DFT results

According to r2SCAN+rVV10, RbAg2TaS4 in I-42m has a formation energy of -0.84 eV/atom.
According to DFT (r2SCAN), Be2LaN2 in #140 has a formation energy of -1.23 eV/atom.
According to DFT (r2SCAN), CuP2Y in #11 has a formation energy of -1.00 eV/atom.
At the r2SCAN+rVV10 level, TiIrP in F-43m shows a formation energy of -1.04 eV/atom.
At the DFT (r2SCAN) level, MgTiO2 in R3m shows a formation energy of -2.78 eV/atom.
According to r2SCAN+rVV10, Li2InSn in P4/mmm has a formation energy of -0.33 eV/atom.
According to DFT (r2SCAN), B2Ba3O12Ti3 in #157 has a formation energy of -3.22 eV/atom.
According to DFT (PBE), H2Ni2Pt3Zn in #123 has a formation energy of -0.12 eV/atom.
According to r2SCAN+rVV10, Au2BaP4 in #70 has a formation energy of -0.57 eV/atom.
At the DFT (r2SCAN) level, LaNiGe3 in I4mm shows a formation energy of -0.64 eV/atom.
At the DFT (r2SCAN) level, AuSbSn in #160 shows a formation energy of -0.07 eV/atom.
At the r2SCAN+rVV10 level, Cd7In2Te10 in C2 shows a formation energy of -0.49 eV/atom.
At the DFT (r2SCAN) level, K2BiScTe4 in P2/m shows a formation energy of -1.10 eV/atom.
At the DFT (r2SCAN) level, CaRhSi2 in #63 shows a formation energy of -0.78 eV/atom.
According to DFT (r2SCAN), BiO8SmV2 in #51 (no spin) has a formation energy of -2.70 eV/atom.
At the DFT (r2SCAN) level, B2C4Cs in #187 shows a formation energy of 1.33 eV/atom.